First-principles data

Compound  Case  Functional  Remark  Arrhenius activation energy of the reaction from the adsorbed state (250 °C) [eV]  Log10 of the rate constant of the reaction from the adsorbed state in s⁻¹ (250 °C)  Log10 of the reaction probability per collision (250 °C)
amorphous SiO2 with 4.1 OH per nm²  reaction O-H* + Hf(MeCp)2Me(OMe) → O-Hf(MeCp)2Me* + MeOH (Hf(MeCp)2Me(OMe) = methoxo(methyl)bis(methylcyclopentadienyl)hafnium) at a full inhibitor layer of trimethoxy(propyl)silane (bound by Si(nPr)(OMe)3 + H* → SiC5H13O2* + CH4O; 2.8 per nm²), less one molecule per cell,, 1.45 nm² cell, gas at 10 Pa  transition-state theory on ωB97M-V//r2SCAN+rVV10  not checked against measurements; one patch of a glass that a learned potential made; the slab has a lower form; with estimated vibrations  0.74  3.0  -7.0